Relaxed structures from a DFT study of Zn on Ge's site at the perfect screw dislocation in Ge (Fd-3m)

They can include metastable forms and reference structures, such as a clean host or a free molecule. Learned potentials proposed many of the starting structures, and made any amorphous part.

The defect in the dipole's cell (Ge575Zn, charge -2), relaxed in r2SCAN:
576
Lattice="21.2816 -19.7002 2.0054 20.7081 19.7002 -2.014 0 0 16.0607" pbc="T T T"
Ge 30.174 10.246 -1
Ge 27.839 9.472 -0.772
Ge 13.868 6.906 -0.661
Ge 13.871 9.364 -0.727
Ge 25.528 6.189 -0.559
Ge 16.188 10.21 -0.583
Ge 23.176 10.286 -0.565
Ge 16.183 12.671 -0.551
Ge 25.487 13.591 -0.605
Ge 18.555 6.138 -0.488
Ge 20.87 6.983 -0.477
Ge 20.857 9.443 -0.522
Ge 23.166 12.748 -0.513
Ge 18.499 13.511 -0.471
Ge 18.588 3.68 -0.343
Ge 18.473 15.971 -0.335
Ge 20.78 16.823 -0.31
Ge 20.715 19.28 -0.055
Ge 14.19 -0.476 0.049
Ge 16.448 0.378 -0.034
Ge 40.804 0.402 0.003
Ge 5.837 0.472 0.086
Ge 30.133 0.48 0.334
Ge 25.77 -3.657 0.407
Ge 14.116 -2.94 0.373
Ge 5.714 2.921 0.374
Ge 36.068 3.643 0.408
Ge 28.084 -2.796 0.534
Ge 33.78 2.744 0.555
Ge 8.047 3.672 0.629
Ge 11.827 -6.298 0.749
Ge 11.837 -3.878 0.668
Ge 8.047 6.151 0.731
Ge 30.468 -6.96 0.863
Ge 31.352 6.965 0.882
Ge 10.362 9.424 1.007
Ge 31.359 9.425 0.956
Ge 9.473 -6.992 1.086
Ge 10.361 6.956 1.09
Ge 32.785 -6.156 1.229
Ge 28.996 6.278 1.227
Ge 12.701 10.192 1.238
Ge 32.767 -3.682 1.271
Ge 28.994 3.86 1.291
Ge 26.679 10.289 1.287
Ge 26.674 12.757 1.348
Ge 7.064 -2.776 1.44
Ge 12.754 2.798 1.404
Ge 15.052 6.106 1.397
Ge 17.362 9.402 1.441
Ge 24.351 9.47 1.424
Ge 15.012 13.489 1.446
Ge 15.073 3.644 1.549
Ge 22.044 6.167 1.538
Ge 17.372 6.943 1.492
Ge 24.36 7.01 1.458
Ge 19.68 10.245 1.485
Ge 19.667 12.704 1.53
Ge 21.982 13.547 1.52
Ge 4.749 -3.641 1.564
Ge 35.097 -2.922 1.582
Ge 26.715 2.918 1.594
Ge 10.754 -0.569 1.673
Ge 19.762 2.857 1.701
Ge 22.069 3.706 1.676
Ge 21.949 16.005 1.665
Ge 35.009 -0.461 1.866
Ge 26.617 0.453 1.922
Ge 17.543 -0.455 2.035
Ge 24.365 -0.397 2.005
Ge 2.289 0.439 1.989
Ge 12.971 0.37 1.964
Ge 19.843 0.402 1.98
Ge 37.319 0.373 2.002
Ge 6.975 -0.341 2.116
Ge 20.035 -16.841 2.276
Ge 22.341 -15.985 2.298
Ge 22.243 -3.696 2.302
Ge 17.597 -2.912 2.277
Ge 24.549 -2.843 2.342
Ge 22.32 -13.526 2.434
Ge 19.96 -6.997 2.439
Ge 22.273 -6.153 2.448
Ge 15.29 -3.757 2.383
Ge 37.256 2.826 2.356
Ge 4.543 3.742 2.388
Ge 17.662 -12.755 2.478
Ge 24.635 -12.683 2.51
Ge 17.655 -10.297 2.53
Ge 24.637 -10.222 2.543
Ge 19.97 -9.455 2.484
Ge 15.302 -6.214 2.524
Ge 15.348 -13.597 2.576
Ge 26.962 -6.915 2.616
Ge 10.626 -2.894 2.614
Ge 12.985 -9.5 2.739
Ge 26.953 -9.374 2.683
Ge 12.989 -7.049 2.743
Ge 29.316 -3.634 2.675
Ge 32.555 3.647 2.663
Ge 29.299 -6.11 2.806
Ge 9.201 3.006 2.762
Ge 32.543 6.111 2.814
Ge 30.072 0.611 2.925
Ge 9.104 0.596 3.047
Ge 30.176 10.264 3.021
Ge 33.983 -7.057 3.228
Ge 8.3 -6.132 3.165
Ge 30.197 3.015 3.221
Ge 11.551 6.115 3.169
Ge 8.316 -3.657 3.284
Ge 31.638 -2.879 3.321
Ge 11.553 3.644 3.314
Ge 27.841 7.03 3.29
Ge 13.867 9.394 3.297
Ge 27.842 9.486 3.278
Ge 13.876 6.929 3.364
Ge 16.191 10.216 3.433
Ge 23.173 10.277 3.448
Ge 25.484 13.577 3.397
Ge 18.548 6.13 3.525
Ge 25.522 6.202 3.466
Ge 20.864 6.975 3.534
Ge 20.855 9.435 3.49
Ge 16.18 12.676 3.465
Ge 23.165 12.738 3.499
Ge 18.496 13.517 3.547
Ge 36.274 -3.75 3.581
Ge 3.545 -2.837 3.634
Ge 16.265 2.816 3.617
Ge 25.541 3.743 3.59
Ge 38.585 -2.91 3.697
Ge 23.236 2.894 3.709
Ge 18.577 3.669 3.669
Ge 18.468 15.978 3.685
Ge 20.775 16.826 3.71
Ge 38.547 -0.45 3.947
Ge 27.96 -0.33 3.877
Ge 3.38 -0.392 3.986
Ge 20.995 -0.421 4.025
Ge 16.31 0.369 3.988
Ge 23.272 0.439 3.995
Ge 33.974 0.372 4.007
Ge 40.845 0.401 3.999
Ge 20.702 19.281 3.995
Ge 13.991 -0.491 4.099
Ge 5.638 0.459 4.067
Ge 23.52 -16.807 4.277
Ge 18.86 -16.027 4.323
Ge 18.766 -3.732 4.303
Ge 21.072 -2.877 4.277
Ge 31.746 -0.553 4.28
Ge 18.791 -6.189 4.44
Ge 25.75 -3.635 4.419
Ge 14.114 -2.939 4.387
Ge 5.712 2.923 4.391
Ge 36.066 3.642 4.432
Ge 18.835 -13.566 4.464
Ge 25.809 -13.501 4.52
Ge 21.151 -12.719 4.453
Ge 21.144 -10.258 4.494
Ge 23.463 -9.414 4.536
Ge 16.477 -7.03 4.52
Ge 23.458 -6.951 4.482
Ge 28.067 -2.771 4.531
Ge 14.165 -12.786 4.629
Ge 16.48 -9.488 4.554
Ge 25.777 -6.103 4.577
Ge 11.781 -3.689 4.644
Ge 33.746 2.798 4.578
Ge 28.13 -12.683 4.694
Ge 14.165 -10.332 4.697
Ge 28.132 -10.225 4.707
Ge 7.992 3.861 4.684
Ge 11.782 -6.169 4.75
Ge 8.002 6.281 4.762
Ge 30.469 -6.976 4.884
Ge 31.355 6.953 4.889
Ge 30.461 -9.438 4.961
Ge 10.365 9.433 5.023
Ge 31.355 9.418 4.967
Ge 9.467 -6.97 5.113
Ge 10.357 6.971 5.097
Ge 32.825 -6.287 5.218
Ge 29.034 6.163 5.247
Ge 32.825 -3.863 5.283
Ge 29.042 3.69 5.34
Ge 12.696 10.214 5.276
Ge 26.658 10.32 5.305
Ge 7.075 -2.817 5.421
Ge 15.053 6.085 5.41
Ge 24.343 9.473 5.443
Ge 26.656 12.774 5.372
Ge 12.764 2.759 5.452
Ge 17.372 6.936 5.509
Ge 24.348 7.013 5.477
Ge 17.363 9.399 5.455
Ge 19.683 10.242 5.499
Ge 19.673 12.703 5.542
Ge 15.014 13.489 5.468
Ge 21.99 13.549 5.532
Ge 4.756 -3.662 5.565
Ge 35.108 -2.936 5.598
Ge 26.711 2.923 5.604
Ge 15.082 3.619 5.57
Ge 22.033 6.172 5.554
Ge 9.073 0.55 5.688
Ge 19.753 2.858 5.714
Ge 22.059 3.713 5.69
Ge 21.96 16.01 5.676
Ge 35.174 -0.471 5.933
Ge 26.815 0.471 5.895
Ge 17.532 -0.458 6.004
Ge 6.858 -0.389 5.98
Ge 24.501 -0.385 6.004
Ge 19.812 0.403 5.974
Ge 37.438 0.371 6.013
Ge 12.854 0.324 6.129
Ge 2.293 0.436 6.06
Ge 20.047 -16.844 6.288
Ge 22.352 -15.994 6.31
Ge 22.25 -3.687 6.321
Ge 17.588 -2.912 6.284
Ge 22.329 -13.533 6.448
Ge 15.283 -3.761 6.402
Ge 24.562 -2.833 6.371
Ge 37.273 2.817 6.366
Ge 4.541 3.741 6.401
Ge 17.657 -12.757 6.497
Ge 24.643 -12.689 6.526
Ge 17.652 -10.296 6.547
Ge 19.969 -9.453 6.503
Ge 19.963 -6.994 6.458
Ge 15.301 -6.219 6.531
Ge 22.278 -6.147 6.466
Ge 15.338 -13.597 6.6
Ge 24.636 -10.23 6.558
Ge 26.954 -6.946 6.625
Ge 9.202 2.874 6.629
Ge 12.978 -9.497 6.723
Ge 26.961 -9.413 6.692
Ge 12.979 -7.037 6.708
Ge 29.271 -3.653 6.67
Ge 32.509 3.632 6.715
Ge 29.278 -6.126 6.818
Ge 10.628 -3.022 6.778
Ge 32.522 6.107 6.835
Ge 31.713 -0.608 6.918
Ge 30.172 10.251 7.033
Ge 10.726 -0.612 7.063
Ge 8.279 -6.127 7.192
Ge 31.626 -3.02 7.214
Ge 11.529 6.11 7.176
Ge 33.973 -7.029 7.293
Ge 8.277 -3.658 7.333
Ge 11.512 3.636 7.297
Ge 27.834 7.034 7.257
Ge 13.873 9.358 7.299
Ge 27.836 9.483 7.263
Ge 30.188 2.883 7.361
Ge 13.87 6.901 7.367
Ge 16.188 10.209 7.446
Ge 25.487 13.593 7.428
Ge 18.555 6.138 7.544
Ge 25.522 6.195 7.472
Ge 20.857 9.444 7.51
Ge 23.175 10.287 7.467
Ge 16.183 12.67 7.481
Ge 23.166 12.749 7.519
Ge 36.273 -3.754 7.606
Ge 3.566 -2.841 7.639
Ge 16.283 2.824 7.646
Ge 25.539 3.738 7.61
Ge 20.869 6.984 7.555
Ge 18.5 13.509 7.559
Ge 38.579 -2.91 7.722
Ge 23.23 2.893 7.715
Ge 18.588 3.68 7.69
Ge 18.473 15.968 7.698
Ge 20.78 16.822 7.719
Ge 33.841 0.308 7.895
Ge 38.527 -0.456 8.01
Ge 3.524 -0.393 8.01
Ge 20.978 -0.421 8.012
Ge 27.844 -0.384 8.019
Ge 16.447 0.378 8.001
Ge 23.278 0.435 7.96
Ge 40.81 0.402 8.036
Ge 20.716 19.278 7.978
Ge 14.189 -0.475 8.082
Ge 5.84 0.471 8.117
Ge 23.515 -16.805 8.305
Ge 18.87 -16.025 8.333
Ge 18.758 -3.727 8.314
Ge 21.064 -2.876 8.29
Ge 30.06 0.561 8.285
Ge 25.756 -3.658 8.438
Ge 14.116 -2.939 8.405
Ge 5.715 2.92 8.405
Ge 36.064 3.614 8.437
Ge 18.839 -13.567 8.476
Ge 25.811 -13.5 8.546
Ge 21.153 -12.721 8.463
Ge 21.145 -10.263 8.508
Ge 23.461 -9.419 8.55
Ge 16.467 -7.032 8.536
Ge 23.455 -6.959 8.498
Ge 18.782 -6.187 8.454
Ge 14.146 -12.779 8.649
Ge 16.472 -9.492 8.571
Ge 25.775 -6.121 8.592
Ge 28.074 -2.814 8.585
Ge 33.748 2.747 8.566
Ge 14.146 -10.31 8.709
Ge 11.837 -3.877 8.7
Ge 8.047 3.671 8.659
Ge 28.124 -12.663 8.761
Ge 28.128 -10.209 8.754
Ge 11.826 -6.297 8.78
Ge 8.047 6.151 8.762
Ge 30.464 -6.966 8.899
Ge 31.352 6.963 8.917
Ge 30.465 -9.433 8.979
Ge 10.36 9.423 9.039
Ge 31.358 9.425 8.987
Ge 9.472 -6.988 9.119
Ge 10.361 6.956 9.12
Ge 28.997 6.273 9.248
Ge 32.781 -6.165 9.25
Ge 28.992 3.853 9.325
Ge 12.701 10.189 9.258
Ge 26.677 10.291 9.322
Ge 32.765 -3.689 9.353
Ge 12.753 2.799 9.436
Ge 15.051 6.107 9.428
Ge 26.674 12.759 9.382
Ge 7.064 -2.775 9.472
Ge 17.371 6.944 9.523
Ge 24.359 7.012 9.492
Ge 17.361 9.403 9.472
Ge 24.35 9.472 9.457
Ge 19.678 10.246 9.516
Ge 15.009 13.49 9.476
Ge 4.749 -3.64 9.597
Ge 35.101 -2.937 9.619
Ge 26.711 2.917 9.618
Ge 15.072 3.645 9.581
Ge 22.043 6.168 9.57
Ge 19.666 12.704 9.562
Ge 21.98 13.548 9.552
Ge 10.754 -0.568 9.706
Ge 19.764 2.857 9.734
Ge 22.071 3.708 9.71
Ge 21.947 16.005 9.697
Ge 34.973 -0.489 9.939
Ge 26.642 0.453 9.95
Ge 24.381 -0.396 10.024
Ge 2.29 0.438 10.019
Ge 12.97 0.37 9.996
Ge 19.843 0.402 10.017
Ge 37.295 0.364 10.022
Ge 17.542 -0.455 10.069
Ge 6.975 -0.34 10.148
Ge 20.036 -16.842 10.31
Ge 22.342 -15.986 10.33
Ge 22.242 -3.698 10.333
Ge 17.597 -2.912 10.309
Ge 15.289 -3.757 10.414
Ge 24.548 -2.843 10.379
Ge 37.245 2.814 10.396
Ge 4.542 3.74 10.418
Ge 22.32 -13.527 10.465
Ge 17.652 -12.771 10.509
Ge 24.634 -12.685 10.541
Ge 19.965 -9.463 10.515
Ge 19.957 -7.002 10.469
Ge 22.271 -6.156 10.479
Ge 15.332 -13.616 10.604
Ge 17.647 -10.308 10.56
Ge 24.636 -10.224 10.574
Ge 26.96 -6.919 10.649
Ge 15.301 -6.215 10.555
Ge 10.625 -2.893 10.646
Ge 26.951 -9.377 10.715
Ge 29.324 -3.645 10.718
Ge 32.545 3.624 10.711
Ge 12.985 -9.501 10.77
Ge 12.989 -7.05 10.774
Ge 29.295 -6.117 10.841
Ge 9.2 3.007 10.794
Ge 32.544 6.095 10.843
Ge 30.145 0.566 10.898
Ge 9.104 0.597 11.08
Ge 30.177 10.26 11.054
Ge 8.299 -6.131 11.198
Ge 30.192 2.974 11.24
Ge 11.549 6.117 11.2
Ge 33.982 -7.061 11.256
Ge 8.315 -3.656 11.316
Ge 11.552 3.645 11.345
Ge 27.85 7.014 11.323
Ge 13.863 9.4 11.327
Ge 27.845 9.475 11.307
Ge 31.632 -2.862 11.368
Ge 13.873 6.934 11.393
Ge 25.482 13.579 11.43
Ge 25.527 6.197 11.495
Ge 20.853 9.436 11.521
Ge 16.189 10.218 11.462
Ge 23.172 10.278 11.48
Ge 16.176 12.677 11.496
Ge 23.163 12.739 11.53
Ge 36.268 -3.751 11.632
Ge 16.265 2.817 11.648
Ge 25.549 3.739 11.625
Ge 18.547 6.131 11.556
Ge 20.864 6.976 11.566
Ge 18.492 13.519 11.577
Ge 38.58 -2.912 11.726
Ge 3.543 -2.836 11.665
Ge 23.243 2.891 11.739
Ge 18.578 3.67 11.7
Ge 18.464 15.98 11.717
Ge 20.771 16.827 11.74
Ge 28.004 -0.334 11.888
Ge 38.527 -0.454 11.978
Ge 3.378 -0.391 12.017
Ge 16.309 0.371 12.02
Ge 23.298 0.436 12.026
Ge 40.829 0.398 12.022
Ge 20.692 19.282 12.021
Ge 13.99 -0.491 12.13
Ge 21.013 -0.421 12.054
Ge 33.905 0.317 12.069
Ge 5.637 0.459 12.098
Ge 23.52 -16.809 12.309
Ge 18.769 -3.732 12.334
Ge 21.075 -2.877 12.309
Ge 18.851 -16.034 12.353
Ge 25.762 -3.635 12.449
Ge 14.113 -2.94 12.419
Ge 31.668 -0.582 12.394
Ge 5.712 2.923 12.422
Ge 18.83 -13.573 12.496
Ge 21.146 -12.723 12.483
Ge 21.142 -10.262 12.525
Ge 16.477 -7.033 12.549
Ge 23.458 -6.953 12.512
Ge 18.791 -6.191 12.471
Ge 36.043 3.625 12.471
Ge 25.808 -13.503 12.551
Ge 16.478 -9.493 12.585
Ge 23.46 -9.417 12.566
Ge 25.777 -6.105 12.61
Ge 28.079 -2.776 12.576
Ge 33.727 2.76 12.628
Ge 14.163 -12.796 12.663
Ge 28.128 -12.685 12.724
Ge 14.164 -10.339 12.727
Ge 28.131 -10.228 12.739
Ge 11.78 -3.69 12.675
Ge 7.991 3.861 12.715
Ge 11.782 -6.17 12.781
Ge 8.001 6.282 12.793
Ge 30.467 -6.977 12.922
Ge 31.363 6.938 12.924
Ge 30.458 -9.438 12.992
Ge 31.358 9.406 12.996
Ge 9.467 -6.972 13.144
Ge 10.356 6.974 13.129
Ge 10.364 9.435 13.055
Ge 32.827 -6.295 13.241
Ge 32.812 -3.884 13.326
Ge 29.048 6.132 13.276
Ge 12.694 10.219 13.309
Ge 26.661 10.313 13.333
Ge 29.061 3.653 13.39
Ge 15.05 6.091 13.441
Ge 26.657 12.769 13.4
Ge 7.073 -2.816 13.453
Ge 12.764 2.76 13.482
Ge 17.37 6.938 13.539
Ge 24.352 7.009 13.507
Ge 17.361 9.401 13.486
Ge 24.345 9.47 13.472
Ge 19.681 10.244 13.529
Ge 15.011 13.491 13.5
Ge 4.754 -3.661 13.597
Ge 35.088 -2.927 13.637
Ge 26.722 2.914 13.635
Ge 15.081 3.623 13.6
Ge 22.037 6.17 13.583
Ge 19.67 12.705 13.571
Ge 21.988 13.551 13.563
Ge 9.072 0.551 13.72
Ge 19.757 2.858 13.744
Ge 22.064 3.711 13.72
Ge 21.958 16.012 13.706
Ge 26.865 0.467 13.932
Ge 17.538 -0.458 14.032
Ge 35.129 -0.464 14.022
Ge 6.856 -0.388 14.011
Ge 24.539 -0.387 14.035
Ge 19.821 0.402 14.001
Ge 37.404 0.361 14.039
Ge 2.285 0.436 14.088
Ge 12.853 0.325 14.159
Ge 20.039 -16.848 14.319
Ge 22.345 -15.998 14.339
Ge 17.589 -2.913 14.314
Ge 15.285 -3.763 14.432
Ge 22.258 -3.686 14.352
Ge 24.572 -2.836 14.402
Ge 37.264 2.811 14.402
Ge 4.538 3.741 14.431
Ge 22.325 -13.538 14.477
Ge 17.651 -12.763 14.529
Ge 19.968 -9.456 14.533
Ge 19.964 -6.996 14.489
Ge 22.28 -6.148 14.496
Ge 15.333 -13.611 14.635
Ge 24.638 -12.694 14.555
Ge 17.65 -10.302 14.578
Ge 24.632 -10.237 14.588
Ge 15.301 -6.221 14.561
Ge 26.954 -9.42 14.722
Ge 12.979 -7.041 14.737
Ge 26.953 -6.957 14.654
Ge 29.308 -3.659 14.701
Ge 9.202 2.875 14.66
Ge 12.979 -9.501 14.754
Ge 29.266 -6.123 14.85
Ge 10.627 -3.022 14.808
Ge 32.496 3.607 14.775
Zn 31.702 -0.593 14.946
Ge 32.525 6.085 14.871
Ge 10.725 -0.613 15.093
Ge 8.279 -6.128 15.222
Ge 31.64 -2.945 15.215
Ge 11.529 6.112 15.206
Ge 33.97 -7.025 15.325
Ge 11.512 3.638 15.328
Ge 27.843 7.021 15.284
Ge 8.276 -3.659 15.363
Ge 30.179 2.817 15.429
Ge 36.268 -3.752 15.632
Ge 25.545 3.731 15.641
Ge 3.564 -2.84 15.67
Ge 16.283 2.824 15.674
Ge 23.235 2.89 15.745
Ge 38.574 -2.908 15.753
Ge 38.521 -0.452 16.032
Ge 3.519 -0.391 16.039
Ge 20.988 -0.421 16.039
Ge 33.746 0.304 15.99
Ge 23.292 0.431 15.984
Ge 27.878 -0.349 16.088
Ge 23.512 -16.805 16.334
Ge 18.761 -3.727 16.344
Ge 21.068 -2.876 16.318
Ge 18.859 -16.027 16.362
Ge 18.839 -13.568 16.506
Ge 21.152 -12.722 16.492
Ge 21.145 -10.263 16.538
Ge 23.457 -6.958 16.528
Ge 18.783 -6.187 16.484
Ge 25.81 -13.501 16.575
Ge 16.473 -9.492 16.601
Ge 23.461 -9.418 16.579
Ge 16.468 -7.032 16.566
Ge 25.776 -6.121 16.618
Ge 14.145 -12.783 16.683
Ge 14.146 -10.314 16.74
Ge 28.123 -12.662 16.792
Ge 28.129 -10.208 16.784
Ge 30.464 -9.427 17.011
